Simulation summary

- Ag8SO3 (F-43m): HSEsol (remark: doubtful: it includes the strain energy of another functional's geometry) ΔH_mix relative to Ag2O (Pn-3m) and Ag2S (Pn-3m) 27.23 meV atom⁻¹